First-principles data

crystal  space group  method  result
CaPdTeO6  P-31c, no. 163  r2SCAN  elastic constant (C11) 251 GPa; elastic constant (C12) 113 GPa; elastic constant (C13) 65.6 GPa; elastic constant (C33) 119 GPa; elastic constant (C44) 49.3 GPa; elastic constant (C15) 9.8 GPa
BaAg2In2  I4/mmm, no. 139  r2SCAN  interband ε2 (3 eV) 4.7; interband ε2 (5 eV) 4.6